Relaxed structures from a DFT study of these cases:
- bulk polar (Pca21) HfO2; stress-free
- bulk rock-salt TiC; stress-free
- a shorted capacitor of polar (Pca21) HfO2 (001) between Ti-ended TiC(111) electrodes; 8 cation planes thick, rock-salt TiC strained to fit the film, abrupt single-domain model

They can include metastable forms, forms that only their symmetry keeps from distorting, and reference structures, such as a clean host or a free molecule. Many lattices were held, and may come from another functional. Learned potentials proposed many of the starting structures, and made any amorphous part.

A periodic stack of film and electrode (30 C, 48 Hf, 96 O and 40 Ti atoms), relaxed in r2SCAN+rVV10 with its third lattice vector free:
214
Lattice="5.2214 0 0 0 15.0354 0 -1.8674 6.0341 30.1439" pbc="T T T"
O 0.899 1.408 0.646
O 3.528 5.82 0.661
O 0.928 6.463 0.693
O 0.933 11.4 0.748
O 3.498 0.762 0.786
O 3.549 10.844 0.766
O 4.132 3.387 1.018
O 1.54 3.811 1.015
O 4.157 8.417 1.072
O 1.545 13.803 1.096
O 1.561 8.809 1.203
O 4.18 13.46 1.184
Hf 0.274 2.404 2.363
Hf 2.892 4.773 2.366
Hf 0.313 7.448 2.44
Hf 0.306 12.452 2.439
Hf 2.919 9.8 2.459
Hf 2.908 14.777 2.458
O 2.01 1.432 3.14
O 4.637 5.761 3.125
O 4.638 0.762 3.195
O 2.03 6.434 3.168
O 4.675 10.766 3.194
O 2.054 11.464 3.201
O 3.926 3.411 3.611
O 1.316 3.784 3.605
O 3.96 8.406 3.668
O 1.35 8.801 3.712
O 3.958 13.416 3.711
O 1.338 13.815 3.686
Hf 2.561 2.423 4.904
Hf -0.044 4.762 4.901
Hf 2.57 7.441 4.951
Hf -0.033 9.78 4.97
Hf 2.57 12.458 4.977
Hf -0.049 14.789 4.961
O 3.442 5.75 5.645
O 0.823 1.446 5.652
O 0.823 6.45 5.659
O 3.434 10.758 5.677
O 0.826 11.465 5.695
O 3.419 15.769 5.656
O 4.132 3.395 6.162
O 1.519 3.799 6.159
O 4.128 8.407 6.212
O 1.523 8.803 6.228
O 4.124 13.419 6.234
O 1.509 13.824 6.221
Hf 0.294 2.429 7.442
Hf 2.904 4.755 7.432
Hf 0.303 7.444 7.462
Hf 2.91 9.785 7.477
Hf 0.305 12.463 7.49
Hf 2.909 14.79 7.473
O 2.053 16.495 8.147
O 4.643 5.76 8.168
O 2.042 6.45 8.185
O 4.664 10.756 8.188
O 2.057 11.48 8.19
O 4.657 15.767 8.164
O 3.955 3.402 8.69
O 1.346 3.804 8.693
O 3.964 8.413 8.74
O 1.352 8.806 8.745
O 1.357 13.832 8.745
O 3.968 13.421 8.753
Hf -0.036 4.769 9.945
Hf 2.573 2.412 9.962
Hf 2.576 7.446 9.981
Hf -0.041 9.773 9.99
Hf 2.564 12.484 10.009
Hf -0.069 14.786 10.004
O 0.789 16.513 10.616
O 3.453 5.775 10.711
O 0.841 6.448 10.727
O 3.439 10.769 10.719
O 0.831 11.463 10.682
O 3.428 15.779 10.715
O 4.123 3.423 11.186
O 1.515 3.814 11.222
O 4.142 8.406 11.274
O 1.532 8.802 11.274
O 4.095 13.428 11.289
O 1.487 13.83 11.264
Hf 0.291 17.476 12.431
Hf 2.923 4.748 12.475
Hf 0.337 7.447 12.509
Hf 2.937 9.778 12.513
Hf 0.296 12.438 12.487
Hf 2.883 14.758 12.615
O 2.023 16.535 13.049
O -0.531 10.696 13.227
O -0.564 5.763 13.252
O 2.041 6.411 13.322
O 2.043 11.442 13.258
O -0.594 15.819 13.267
O 4.022 3.377 13.675
O 1.262 13.807 13.744
O 1.418 3.773 13.765
O 4.031 8.355 13.818
O 1.436 8.81 13.814
O 4.022 13.26 13.787
Hf 2.594 17.31 14.889
Hf 0.006 4.729 14.966
Hf -0.058 9.736 15.025
Hf 2.478 12.601 15.008
Hf -0.362 14.784 15.041
Hf 2.568 7.472 15.083
O 1.041 16.197 15.798
O 3.818 11.082 15.889
O 1.32 6.038 15.998
O 3.914 6.119 15.992
O 1.221 11.142 15.957
O 3.897 3.638 16.053
O 1.048 13.611 16.237
O 1.35 3.533 16.282
O 1.273 8.615 16.333
O 3.897 8.624 16.33
O 3.784 16.219 16.342
O 3.733 13.557 16.467
Hf 2.287 15.013 17.099
Hf 2.646 4.851 17.318
Hf 0.013 7.206 17.293
Hf -0.088 12.146 17.311
Hf 2.606 9.944 17.399
Hf -0.078 17.564 17.366
O 0.844 10.53 18.503
O 3.444 11.666 18.493
O 0.93 16.134 18.479
O 3.398 17.887 18.555
O 0.701 13.321 18.768
O 3.299 14.805 18.824
Ti -1.043 4.274 19.915
Ti 1.531 5.847 19.916
Ti 1.659 17.816 19.924
Ti -1.114 7.326 19.964
Ti 1.489 8.864 19.978
Ti -1.042 10.332 19.983
Ti 1.556 11.821 20.031
Ti -1.063 16.326 20.008
Ti -1.039 13.366 20.055
Ti 1.566 14.795 20.059
C 2.442 4.317 21.016
C -0.198 5.823 21.002
C 2.384 7.337 21.022
C -0.14 17.833 21.033
C -0.21 8.821 21.066
C 2.432 10.326 21.096
C -0.168 11.823 21.113
C 2.443 13.321 21.145
C -0.181 14.825 21.131
C 2.453 16.337 21.095
Ti 3.29 5.817 22.367
Ti 0.669 7.326 22.383
Ti 3.286 8.835 22.408
Ti 0.692 10.326 22.445
Ti 3.309 11.82 22.443
Ti 3.312 14.826 22.443
Ti 0.703 16.342 22.401
Ti 3.32 17.851 22.385
Ti 0.702 19.347 22.352
Ti 0.701 13.319 22.459
C 1.552 5.822 23.574
C -1.062 7.321 23.598
C 1.557 8.824 23.626
C 1.565 14.831 23.646
C -1.037 16.343 23.614
C 1.576 17.853 23.583
C -1.046 19.358 23.567
C -1.041 10.323 23.651
C 1.569 11.824 23.671
C -1.044 13.325 23.671
Ti -0.19 5.823 24.795
Ti 2.42 7.312 24.807
Ti -0.174 8.81 24.844
Ti -0.172 14.836 24.847
Ti 2.44 16.347 24.807
Ti -0.172 17.857 24.787
Ti 2.428 19.36 24.791
Ti 2.45 10.321 24.866
Ti -0.164 11.827 24.882
Ti 2.442 13.33 24.886
C 3.272 5.818 26.137
C 0.715 16.352 26.12
C 3.316 17.864 26.097
C 0.674 19.362 26.102
C 0.68 7.314 26.154
C 3.324 8.825 26.189
C 0.727 10.327 26.229
C 3.318 11.833 26.223
C 0.694 13.34 26.238
C 3.301 14.835 26.193
Ti 1.506 5.832 27.249
Ti -1.042 16.379 27.2
Ti 1.58 17.85 27.184
Ti -1.016 19.348 27.204
Ti -1.095 7.278 27.266
Ti 1.614 8.759 27.263
Ti -0.995 10.328 27.279
Ti 1.61 11.819 27.33
Ti -1.025 13.36 27.335
Ti 1.541 14.904 27.285
O 2.493 16.435 28.435
O -0.1 17.883 28.427
O -0.401 5.743 28.584
O 2.381 7.227 28.569
O -0.355 14.898 28.721
O 2.231 19.397 28.716
Hf 3.249 20.887 29.993
Hf 0.734 8.394 30.077
Hf 3.332 10.905 30.072
Hf 0.703 13.463 30.059
Hf -1.819 15.813 30.126
Hf 0.792 18.48 30.14
